Within r2SCAN, Ga4Al2N3AsP2 (R3) (+0.8% biaxial strain in the (0001) plane) is found to have a lattice constant a of 6.121 Å, a lattice constant c of 17.54 Å, a density of 4.480 g/cm³, a mean distance to the nearest neighbour of 2.079 Å, a shortest distance from Al to its first shell of neighbours of 2.045 Å and a longest distance from Al to its first shell of neighbours of 2.062 Å. Within r2SCAN, Zn2Rh4HfMg (I4mm) is found to have an energy of formation of -0.73 eV per atom.